PbF<sub>2</sub>(110) [Fm-3m] on As<sub>2</sub>Se<sub>3</sub>(010) [P2<sub>1</sub>/c] by r2SCAN+rVV10 => work of separation 0.362 J/m², shortest distance across 2.92 Å, interface dipole -0.139 eV
Fm-3m Cu(111) on C2/m Sc2Si2O7(110) by r2SCAN+rVV10 (remark: this method failed a lab check: work of separation) => work of separation 0.751 J/m²
TiAl(101)/ZrO<sub>2</sub>(−111) (baddeleyite type) interface by r2SCAN+rVV10 (remark: this method failed a lab check: a work of adhesion's change between two substrates) => work of separation 1.57 J/m², work of adhesion (at most twice the metal's surface energy) 1.57 J/m², contact angle 104 degrees
BeF<sub>2</sub>(10-10) [P3<sub>1</sub>21] on InBO<sub>3</sub>(10-14) [R-3c] by r2SCAN+rVV10 => work of separation 1.26 J/m², shortest distance across 1.58 Å, interface dipole 1.14 eV
NbSe<sub>2</sub>(0001) [P6<sub>3</sub>/mmc] on Nb<sub>4</sub>O<sub>5</sub>(201) [P4<sub>2</sub>/nmc] by r2SCAN+rVV10 => work of separation 1.52 J/m², shortest distance across 2.59 Å, contact potential 2.07 eV
SrTl(111) [Pm-3m] on Pr(0001) [P6<sub>3</sub>/mmc] by r2SCAN+rVV10 => work of separation 1.69 J/m², shortest distance across 3.13 Å, contact potential 0.194 eV
Ti<sub>3</sub>AlC(110) [Pm-3m] on Al<sub>2</sub>O<sub>3</sub>(0001) [R-3c] by r2SCAN+rVV10 (remark: this method failed a lab check: work of separation) => work of separation 3.27 J/m²
Au(111) [Fm-3m] on BaWO<sub>4</sub>(112) [I4<sub>1</sub>/a], fit 3 by r2SCAN+rVV10 (remark: this method failed a lab check: work of separation) => work of separation 0.533 J/m²
LiI(110) [Fm-3m] on GeTe(11-20) [R3m] by r2SCAN+rVV10 => work of separation 0.541 J/m², shortest distance across 2.99 Å, interface dipole -0.401 eV
SnO<sub>2</sub>(110) [P4<sub>2</sub>/mnm] on GaN(110) [F-43m] by r2SCAN+rVV10 => work of separation 1.07 J/m², shortest distance across 1.92 Å, interface dipole 0.224 eV
ZnS(110) [F-43m] on AlN(11-20) [P6<sub>3</sub>mc] by r2SCAN+rVV10 => work of separation 1.03 J/m², shortest distance across 1.95 Å, interface dipole 0.638 eV
VIr<sub>3</sub>(100) [Pm-3m] on Cu<sub>3</sub>Au(100) [Pm-3m], fit 2 by r2SCAN+rVV10 => work of separation 5.42 J/m², shortest distance across 2.63 Å, contact potential 0.671 eV